{"formula": "TiRhPtAu", "sg": "No. 119", "case": "(100) facet, film 9.9 angstroms in thickness", "xc": "r2SCAN+SOC", "electron work function [eV]": 4.60}
{"formula": "MgZnGa2Al2O8", "sg": "No. 44", "case": "neutral interstitial H, 28-atom supercell, referenced to the pure elements", "xc": "LAK", "remark": "doubtful: it includes the strain energy of another functional's geometry", "defect formation enthalpy ΔHf [eV]": 3.10}
{"formula": "TaSn3Te5SSe2", "sg": "No. 6", "xc": "r2SCAN+rVV10", "calculated energy gap [eV]": 0.00}
{"formula": "V4CrFe3", "sg": "P4/mmm", "case": "neutral V vacancy (8-fold site), 32-atom cell", "xc": "PBEsol", "remark": "doubtful", "net spin magnetic moment per cell [Bohr magnetons]": 1.333}
{"formula": "Ti6GaN", "sg": "No. 148", "case": "(11-20) facet, film 3.8 angstroms in thickness", "xc": "PET-MAD-S 1.6 (machine-learned potential)", "surface energy σ [J/m²]": 2.18}
{"formula": "BiSbSe3", "sg": "Pmn21", "case": "sheet, 3 layers", "xc": "r2SCAN+D3(BJ)", "calculated direct gap Eg,dir [eV]": 1.193}
{"formula": "tetragonal perovskite SrHfO3", "case": "Sr-site Rb, 1 out of 8", "xc": "PBEsol", "remark": "doubtful", "net spin magnetic moment per cell [Bohr magnetons]": 0.162, "largest local spin magnetic moment μ_spin [Bohr magnetons]": 0.010}
{"formula": "W5Ag", "case": "(010)-oriented film, approximately 14 Å thick, {100} in cubic notation, with tantalum replacing the outermost tungsten", "xc": "LDA", "electron work function [eV]": 3.92}
{"formula": "Ca5Ag", "sg": "No. 12", "case": "(010) facet, film 7.7 angstroms in thickness", "xc": "r2SCAN", "⟨dNN⟩ [Å]": 3.206, "z_max − z_min of the slab's atomic positions [Å]": 6.123, "minimum interatomic distance [Å]": 3.014}
{"formula": "SnSi11", "sg": "No. 157", "case": "neutral interstitial Cu, Sn-rich environment, 36 atoms per supercell", "xc": "HSE06", "remark": "doubtful: it includes the strain energy of another functional's geometry", "defect formation enthalpy ΔHf [eV]": 1.62}
{"formula": "beta-Ti3Au", "sg": "Pm-3n", "case": "Ta substituting for Au, 1 in 8", "xc": "r2SCAN", "a [Å]": 5.097, "mean distance between the dopant and its 12 nearest neighbours [Å]": 2.844, "relative variation of the volume per atom [%]": 0.773}
{"formula": "Y4InSe2S", "sg": "No. 139", "xc": "HSEsol", "cell volume per atom [A^3/atom]": 23.9}
{"formula": "La2AgCu", "case": "(110)-oriented film, thickness ≈ 8 Å, Mg substituted for the outermost Ag", "xc": "PBEsol", "mean density of states in a window of roughly ±0.2 eV centred on EF [states/eV per atom]": 1.188}
{"formula": "Cd5STe4", "sg": "I-4m2", "xc": "HSE06", "a [Å]": 4.555, "cell length c [Å]": 31.96, "density [g/cm³]": 5.532, "⟨dNN⟩ [Å]": 2.764, "minimum interatomic distance [Å]": 2.618}
{"formula": "tetradymite (Bi2Te2S)", "case": "Bi-site As, 1 out of 14", "xc": "rVV10", "calculated energy gap between occupied and unoccupied states [eV]": 0.175}
{"formula": "Zn7Al", "sg": "I4/mmm", "case": "(100) surface, 3.9 Å film", "xc": "r2SCAN+D3(BJ)", "mean density of states in a window of roughly ±0.2 eV centred on EF [states/eV per atom]": 0.477}
{"formula": "La2Ni2FeRuAl4", "sg": "P-4m2", "xc": "PBEsol+DMFT", "calculated energy gap [eV]": 0.00}
{"formula": "Nb2WCrC2", "sg": "P4mm", "case": "(110) surface, 4.4 Å film", "xc": "BLYP", "electron work function [eV]": 3.70}
{"formula": "Ti2CoNiSi2", "sg": "Pmc21", "case": "neutral Co-on-Ni antisite, 24-atom cell", "xc": "HSE03", "remark": "doubtful: the average over energy may be far from the value at the Fermi level itself, and can even change the other way", "mean density of states in a window of roughly ±0.4 eV centred on EF [states/eV per atom]": 0.556}
{"formula": "Al4NP3", "sg": "No. 160", "case": "(11-20) facet, film 7.4 angstroms in thickness", "xc": "LDA", "remark": "doubtful: it includes the strain energy of another functional's geometry", "surface energy σ [J/m²]": 0.72}
{"formula": "Pt4Cu3", "sg": "R3", "xc": "PBEsol", "mean density of states in a window of roughly ±0.4 eV centred on EF [states/eV per atom]": 0.797}
{"formula": "stannite Cu2HgGeS4", "case": "S-site Br, 1 out of 16", "xc": "HSE06", "calculated maximum gap around the Fermi energy [eV]": 0.678, "calculated energy gap between occupied and unoccupied states [eV]": 0.000, "measured": "undoped Cu2HgGeS4 (high-temperature orthorhombic, Pmn21): band gap = 1.6 eV"}
{"formula": "InGaAlSb3", "sg": "No. 3", "case": "Ga-site Cd, 1 out of 4", "xc": "r2SCAN", "a [Å]": 6.286, "length of lattice vector b [Å]": 6.290, "cell length c [Å]": 10.04, "mean distance between the dopant and its 4 nearest neighbours [Å]": 2.794, "relative variation of the volume per atom [%]": 1.256}
{"formula": "ZrSn3Se6Te2", "sg": "No. 1", "xc": "rev-vdW-DF2", "remark": "doubtful: the cells may differ in a second way, such as a distortion that only some of them made, so their differences needn't come from the stated change", "formation enthalpy [eV/atom]": -0.47}
{"formula": "Ag2ZrCl6", "sg": "R-3", "case": "(0001) surface, 17.5 Å film", "xc": "TASK", "EA [eV]": 3.98}
{"formula": "TaCu2Al", "sg": "No. 99", "case": "neutral Al-on-Ta antisite, 32 atoms/cell", "xc": "r2SCAN+SOC", "mean density of states in a window of roughly ±0.4 eV centred on EF [states/eV per atom]": 0.384}
{"formula": "KHS", "sg": "Cmcm", "case": "P substituting for S, 1 in 8", "xc": "BEEF-vdW", "energy of substitution [eV]": 2.64}
{"formula": "Nb3W6Ta2Mo", "sg": "No. 71", "xc": "r2SCAN", "cell volume per atom [A^3/atom]": 16.6}
{"formula": "Mn3N2", "sg": "I4/mmm", "case": "Be substituting for Mn (5-fold site), 1 in 24", "xc": "PBEsol", "a [Å]": 2.801, "cell length c [Å]": 11.56, "mean distance between the dopant and its 5 nearest neighbours [Å]": 1.936, "relative variation of the volume per atom [%]": -1.004}
{"formula": "TiNb2Si5Ge", "sg": "No. 5", "xc": "PET-OMat-S (machine-learned potential)", "cell volume per atom [A^3/atom]": 14.9}
{"formula": "LaBiO2Se", "sg": "P21/m", "case": "(010) surface, 6.1 Å film", "xc": "HSE06", "EA [eV]": 1.88}
{"formula": "KCNSe", "sg": "No. 14", "case": "(010) facet, film 3.7 angstroms in thickness", "xc": "PBEsol", "EA [eV]": 1.59}